* VRu3(0001) surface (P63/mmc), thickness t = 4.2 Å: HISS D(E) averaged from about 0.2 eV below to about 0.2 eV above E_F 0.889 states/eV per atom
* LaAu2GaSn(100) surface (P4/nmm), thickness t = 4.5 Å: r2SCAN+SOC D(E) averaged from about 0.2 eV below to about 0.2 eV above E_F 0.628 states/eV per atom
* Sc5Ru4In(110) surface (P4/mmm), thickness t = 9.1 Å: r2SCAN+D3(BJ)-ATM D(E) averaged from about 0.2 eV below to about 0.2 eV above E_F 0.710 states/eV per atom
* Pd6Cu2Ge (P-62m), (10-10) surface, 6.3 Å film: HSE06 D(E) averaged from about 0.2 eV below to about 0.2 eV above E_F 0.252 states/eV per atom
* Hf2Au3 (I4/mmm): GAM D(E) averaged from about 0.2 eV below to about 0.2 eV above E_F 0.843 states/eV per atom
* TiNi3Zn2(10-10) surface (P-3m1), thickness t = 7.1 Å: r2SCAN D(E) averaged from about 0.2 eV below to about 0.2 eV above E_F 0.675 states/eV per atom
* TaMoO4(100) surface (Cmmm), thickness t = 10.4 Å: BEEF-vdW D(E) averaged from about 0.2 eV below to about 0.2 eV above E_F 0.471 states/eV per atom
* NiCu (I41/amd): AM05 D(E) averaged from about 0.2 eV below to about 0.2 eV above E_F 1.472 states/eV per atom, Fermi velocity averaged over the Fermi surface 1.551 10⁵ m/s
* IrCo (P-3m1): r2SCAN D(E) averaged from about 0.2 eV below to about 0.2 eV above E_F 0.932 states/eV per atom, Fermi velocity averaged over the Fermi surface 3.713 10⁵ m/s, electron spin polarization in an energy window around E_F -7.99 %, maximum spin magnetic moment on a single atom 2.012 μ_B
* Hf3IrAu2Al3(10-10) surface (P-62m), thickness t = 5.8 Å: PBEsol D(E) averaged from about 0.2 eV below to about 0.2 eV above E_F 0.798 states/eV per atom
* TaNb2C3(100) surface (P4/nmm), thickness t = 9.4 Å: HISS+SOC D(E) averaged from about 0.2 eV below to about 0.2 eV above E_F 0.212 states/eV per atom
* AuAl(101) surface (I4/mcm), thickness t = 10.5 Å: PBEsol D(E) averaged from about 0.2 eV below to about 0.2 eV above E_F 0.361 states/eV per atom
* Y8FeGa2(110) surface (C2/m), thickness t = 4.8 Å: HSEsol D(E) averaged from about 0.2 eV below to about 0.2 eV above E_F 0.694 states/eV per atom
* Mn4AlC2As(11-20) surface (P-6m2), thickness t = 7.3 Å: HSE06 D(E) averaged from about 0.2 eV below to about 0.2 eV above E_F 0.307 states/eV per atom, electron spin polarization in an energy window around E_F 12.52 %, maximum spin magnetic moment on a single atom 3.123 μ_B
* TiTa8(100) surface (I4/mmm), thickness t = 4.9 Å: r2SCAN+SOC (remark: doubtful) D(E) averaged from about 0.2 eV below to about 0.2 eV above E_F 0.874 states/eV per atom
* Ba2Au2Sn (Immm), (100) surface, 9.5 Å film: r2SCAN+D3(BJ) (remark: doubtful) D(E) averaged from about 0.2 eV below to about 0.2 eV above E_F 0.481 states/eV per atom
* MgCoZn12(110) surface (C2/m), thickness t = 11.7 Å: HSE06 D(E) averaged from about 0.2 eV below to about 0.2 eV above E_F 0.229 states/eV per atom
* SrAg2Al2(100) surface (I4/mmm), thickness t = 4.3 Å: HISS (remark: doubtful) D(E) averaged from about 0.2 eV below to about 0.2 eV above E_F 0.536 states/eV per atom
* PbTe3(100) surface (P4/nmm), thickness t = 13.4 Å: r2SCAN D(E) averaged from about 0.2 eV below to about 0.2 eV above E_F 0.141 states/eV per atom
* Sc2PTe2 (R-3m), 2D sheet, 3-layer: vdW-DF-C09 D(E) averaged from about 0.2 eV below to about 0.2 eV above E_F 0.510 states/eV per atom
* CaRhSi(101) surface (P4/nmm), thickness t = 14.0 Å: PBEsol D(E) averaged from about 0.2 eV below to about 0.2 eV above E_F 0.607 states/eV per atom
* TiTa2Ge6, thin (001)-oriented layer, approximately 14 Å in thickness, {0001}-oriented in the parent hexagonal frame, zirconium in place of the outermost tantalum: HSE06 D(E) averaged from about 0.2 eV below to about 0.2 eV above E_F 0.372 states/eV per atom
* Co2Pt (C2/m): r2SCAN D(E) averaged from about 0.2 eV below to about 0.2 eV above E_F 0.820 states/eV per atom, electron spin polarization in an energy window around E_F -69.55 %, maximum spin magnetic moment on a single atom 2.126 μ_B
* MnRh2Al3(110) surface (P4/mmm), thickness t = 8.3 Å: r2SCAN D(E) averaged from about 0.2 eV below to about 0.2 eV above E_F 0.550 states/eV per atom, electron spin polarization in an energy window around E_F -13.66 %, maximum spin magnetic moment on a single atom 3.965 μ_B
* Ti2PdN (R-3m): r2SCAN+D3(BJ) D(E) averaged from about 0.2 eV below to about 0.2 eV above E_F 0.542 states/eV per atom, Fermi velocity averaged over the Fermi surface 3.439 10⁵ m/s
* Ti2TaZn6(10-10) surface (P6/mmm), thickness t = 12.6 Å: r2SCAN+SOC D(E) averaged from about 0.2 eV below to about 0.2 eV above E_F 0.883 states/eV per atom
* NiTe (nickel(II) telluride) (R3m), (11-20) slab, thickness t = 15.5 Å: r2SCAN D(E) averaged from about 0.2 eV below to about 0.2 eV above E_F 0.487 states/eV per atom
* Ti5In4Al (P4/mmm), (101) surface, 8.7 Å film: HSE06 D(E) averaged from about 0.2 eV below to about 0.2 eV above E_F 0.533 states/eV per atom
* Ti4Mo(010) surface (P21/m), thickness t = 8.7 Å: r2SCAN D(E) averaged from about 0.2 eV below to about 0.2 eV above E_F 1.316 states/eV per atom
* Ti6Co7 (R-3m), (10-11) surface, 4.0 Å film: PBEsol D(E) averaged from about 0.2 eV below to about 0.2 eV above E_F 1.442 states/eV per atom, electron spin polarization in an energy window around E_F -16.85 %, maximum spin magnetic moment on a single atom 1.226 μ_B
* Au6Sn2Bi(001) surface (C2/c), thickness t = 3.5 Å: r2SCAN D(E) averaged from about 0.2 eV below to about 0.2 eV above E_F 0.464 states/eV per atom
* MgCu5(100) surface (C2/m), thickness t = 7.8 Å: PBEsol D(E) averaged from about 0.2 eV below to about 0.2 eV above E_F 0.317 states/eV per atom